Computed values

At the PBEsol level, FrFeF₆ in R3̄m (remark: without LO-TO splitting) shows a highest zone-center phonon frequency of 667 cm-1.